Simulation summary

| Crystal | System | Theory | Remark | Result |
|---|---|---|---|---|
| a 6-layer stack of MoS2 in AbA BcB CaC AbA BcB CaC stacking | sites lettered from the bottom, anions in capitals | rev-vdW-DF2 | not checked against measurements | lattice constant set equal to that of the freestanding monolayer 3.163 Å; interlayer binding energy per interface 22.67 meV Å⁻²; electrostatic potential jump from the vacuum below to the vacuum above -316.6 mV; 2D sheet polarization normal to the plane (positive toward the top) -2.803 pC/m |
| antiparallel bilayer PtSe2 sliding from AbC AcB to AbC BaC stacking | sites lettered from the bottom, anions in capitals | optB86b-vdW | not checked against measurements | lattice constant set equal to that of the freestanding monolayer 3.710 Å; change in the vacuum-to-vacuum electric potential difference, top minus bottom -168.6 mV; switchable out-of-plane polarization P_2D (half the absolute change in dipole per area) 0.746 pC/m; monolayer (1L) 2D stiffness C11 72.1 N/m; monolayer (1L) 2D stiffness C12 20.2 N/m |
| 3-layer stack of GaS in AbbA BccB AbbA stacking | sites lettered from the bottom, anions in capitals | LDA | not checked against measurements | lattice constant set equal to that of the freestanding monolayer 3.532 Å; electrostatic potential jump from the vacuum below to the vacuum above 0.0 mV; 2D sheet polarization normal to the plane (positive toward the top) 0.000 pC/m |
| a 5-layer stack of WS2 in AbA BcB CbC BaB AbA stacking | sites lettered from the bottom, anions in capitals | rev-vdW-DF2 | not checked against measurements | lattice constant set equal to that of the freestanding monolayer 3.170 Å; interlayer binding energy per interface 22.71 meV Å⁻²; electrostatic potential jump from the vacuum below to the vacuum above -122.4 mV; 2D sheet polarization normal to the plane (positive toward the top) -1.084 pC/m |
| parallel-stacked bilayer BN sliding from the Ab Bc to the Ab Ca configuration | sites lettered from the bottom, anions in capitals | rev-vdW-DF2 | not checked against measurements | lattice constant set equal to that of the freestanding monolayer 2.509 Å; change in the vacuum-to-vacuum electric potential difference, top minus bottom -266.9 mV; switchable out-of-plane polarization P_2D (half the absolute change in dipole per area) 1.181 pC/m; monolayer (1L) 2D stiffness C11 290.0 N/m; monolayer (1L) 2D stiffness C12 63.8 N/m |
| a 5-layer stack of GaSe in AbbA BccB AbbA BccB AbbA stacking | sites lettered from the bottom, anions in capitals | rev-vdW-DF2 | not checked against measurements | lattice constant set equal to that of the freestanding monolayer 3.783 Å; interlayer binding energy per interface 15.65 meV Å⁻²; electrostatic potential jump from the vacuum below to the vacuum above 0.0 mV; 2D sheet polarization normal to the plane (positive toward the top) 0.000 pC/m |
| antiparallel bilayer ZrSe2 sliding from AbC AcB to AbC BaC stacking | under a vertical pressure of 1 GPa, sites lettered from the bottom, anions in capitals | rev-vdW-DF2 | not checked against measurements | lattice constant set equal to that of the freestanding monolayer 3.768 Å; change in the vacuum-to-vacuum electric potential difference, top minus bottom -197.5 mV; switchable out-of-plane polarization P_2D (half the absolute change in dipole per area) 0.874 pC/m; monolayer (1L) 2D stiffness C11 67.3 N/m; monolayer (1L) 2D stiffness C12 12.7 N/m |
| parallel-stacked bilayer InSe switched from AbbA BccB to AbbA CaaC by interlayer sliding | at -2% biaxial strain, sites lettered from the bottom, anions in capitals | rev-vdW-DF2 | not checked against measurements | lattice parameter fixed to that of the isolated monolayer at the same strain 3.954 Å; change in the vacuum-to-vacuum electric potential difference, top minus bottom 30.7 mV; switchable out-of-plane polarization P_2D (half the absolute change in dipole per area) 0.136 pC/m; monolayer (1L) 2D stiffness C11 58.7 N/m; monolayer (1L) 2D stiffness C12 18.0 N/m |
| a stack of WS2, MoS2 and WS2 (bottom to top) in AbA CaC AbA stacking | sites lettered from the bottom, anions in capitals, strained to a common lattice | LDA | not checked against measurements | lattice constant a 3.127 Å; electrostatic potential jump from the vacuum below to the vacuum above 0.0 mV; 2D sheet polarization normal to the plane (positive toward the top) 0.000 pC/m |
| 2L WSe2 (R-type, AbA BcB → AbA CaC sliding) | under a vertical pressure of 4 GPa, sites lettered from the bottom, anions in capitals | rev-vdW-DF2 | not checked against measurements | lattice constant set equal to that of the freestanding monolayer 3.299 Å; change in the vacuum-to-vacuum electric potential difference, top minus bottom 197.9 mV; switchable out-of-plane polarization P_2D (half the absolute change in dipole per area) 0.876 pC/m; monolayer (1L) 2D stiffness C11 124.9 N/m; monolayer (1L) 2D stiffness C12 22.6 N/m |
| parallel-stacked bilayer H-MoTe2 sliding from AbA BcB to AbA CaC | under a vertical pressure of 8 GPa, sites lettered from the bottom, anions in capitals | LDA | not checked against measurements | lattice constant set equal to that of the freestanding monolayer 3.465 Å; change in the vacuum-to-vacuum electric potential difference, top minus bottom 275.9 mV; switchable out-of-plane polarization P_2D (half the absolute change in dipole per area) 1.222 pC/m; energy barrier to lateral sliding of the layers 104.22 meV per unit cell; area-normalized sliding barrier 10.025 meV Å⁻²; ideal interlayer shear strength 2500 MPa |
| 2L MoSe2 (R-type, AbA BcB → AbA CaC sliding) | at +1% biaxial strain, sites lettered from the bottom, anions in capitals | r2SCAN+rVV10 | not checked against measurements | lattice parameter fixed to that of the isolated monolayer at the same strain 3.335 Å; change in the vacuum-to-vacuum electric potential difference, top minus bottom 102.9 mV; switchable out-of-plane polarization P_2D (half the absolute change in dipole per area) 0.456 pC/m; interlayer binding energy 21.02 meV Å⁻²; energy barrier to lateral sliding of the layers 15.85 meV per unit cell; area-normalized sliding barrier 1.645 meV Å⁻² |
| bilayer of WSSe (S-W-Se from the bottom) on MoSSe (S-Mo-Se from the bottom) sliding from AbA BcB to AbA CaC stacking | sites lettered from the bottom, anions in capitals, strained to a common lattice | optB86b-vdW | not checked against measurements | lattice constant a 3.229 Å; change in the vacuum-to-vacuum electric potential difference, top minus bottom 111.3 mV; switchable out-of-plane polarization P_2D (half the absolute change in dipole per area) 0.493 pC/m |
| parallel bilayer of SnS2 on H-MoTe2 sliding from AbA BcA to AbA CaB stacking | sites lettered from the bottom, anions in capitals, strained to a common lattice | LDA | not checked against measurements | lattice constant a 3.534 Å |
| stack of α-In2Se3 (fourfold side down), α-In2Se3 (fourfold side up) and α-In2Se3 (fourfold side down) (bottom to top) in AbBcA BcAaB AbBcA stacking | sites lettered from the bottom, anions in capitals | optB86b-vdW | not checked against measurements | lattice constant set equal to that of the freestanding monolayer 4.047 Å; interlayer binding energy per interface 19.60 meV Å⁻²; electrostatic potential jump from the vacuum below to the vacuum above -1177.4 mV; 2D sheet polarization normal to the plane (positive toward the top) -10.425 pC/m |
| AbA CaC AcA-stacked MoSe2/WSe2/MoSe2 heterotrilayer (bottom layer first) | sites lettered from the bottom, anions in capitals, strained to a common lattice | LDA | not checked against measurements | lattice constant a 3.247 Å; electrostatic potential jump from the vacuum below to the vacuum above 66.9 mV; 2D sheet polarization normal to the plane (positive toward the top) 0.592 pC/m |
| an antiparallel bilayer of ZrS2 on H-MoTe2 sliding from AbA BaC to AbA CbA stacking | sites lettered from the bottom, anions in capitals, strained to a common lattice | r2SCAN+rVV10 | not checked against measurements | lattice constant a 3.602 Å; biaxial strain of the H-MoTe2 layer 1.87 %; biaxial lattice strain on ZrS2 -2.03 % |
| a stack of α-In2Se3-type In2S3 (fourfold side up), α-In2Se3-type In2S3 (fourfold side down) and α-In2Se3-type In2S3 (fourfold side up) (bottom to top) in AcBbA BcCaB CbAaC stacking | sites lettered from the bottom, anions in capitals | rev-vdW-DF2 | not checked against measurements | lattice constant set equal to that of the freestanding monolayer 3.891 Å; interlayer binding energy per interface 16.19 meV Å⁻²; electrostatic potential jump from the vacuum below to the vacuum above 1458.4 mV; 2D sheet polarization normal to the plane (positive toward the top) 12.913 pC/m |
| bilayer of WSSe (Se-W-S from the bottom) on WSSe (S-W-Se from the bottom) sliding from AbA BcB to AbA CaC stacking | sites lettered from the bottom, anions in capitals | rev-vdW-DF2 | not checked against measurements | lattice constant set equal to that of the freestanding monolayer 3.234 Å; change in the vacuum-to-vacuum electric potential difference, top minus bottom 78.3 mV; switchable out-of-plane polarization P_2D (half the absolute change in dipole per area) 0.347 pC/m; monolayer (1L) 2D stiffness C11 137.3 N/m; monolayer (1L) 2D stiffness C12 26.4 N/m |
| bilayer of MoSSe (Se-Mo-S from the bottom) on MoSe2 sliding from AbA BcB to AbA CaC stacking | sites lettered from the bottom, anions in capitals, strained to a common lattice | r2SCAN+rVV10 | not checked against measurements | lattice constant a 3.267 Å; biaxial lattice strain on MoSe2 -1.06 %; biaxial strain of the MoSSe (Se-Mo-S from the bottom) layer 0.98 %; magnitude of the electrostatic potential step across a lone MoSSe layer on this lattice 0.733 V; change in the vacuum-to-vacuum electric potential difference, top minus bottom 84.7 mV; switchable out-of-plane polarization P_2D (half the absolute change in dipole per area) 0.375 pC/m |
| a 3-layer stack of WSi2N4 in AbBcBbA BcCaCcB AbBcBbA stacking | sites lettered from the bottom, anions in capitals | optB86b-vdW | not checked against measurements | lattice constant set equal to that of the freestanding monolayer 2.908 Å; interlayer binding energy per interface 27.48 meV Å⁻²; electrostatic potential jump from the vacuum below to the vacuum above 0.0 mV; 2D sheet polarization normal to the plane (positive toward the top) 0.000 pC/m |
| antiparallel bilayer PtS2 sliding from AbC AcB to AbC BaC stacking | at +4% biaxial strain, sites lettered from the bottom, anions in capitals | optB86b-vdW | not checked against measurements | lattice parameter fixed to that of the isolated monolayer at the same strain 3.686 Å; change in the vacuum-to-vacuum electric potential difference, top minus bottom -196.3 mV; switchable out-of-plane polarization P_2D (half the absolute change in dipole per area) 0.869 pC/m; monolayer (1L) 2D stiffness C11 76.4 N/m; monolayer (1L) 2D stiffness C12 12.8 N/m |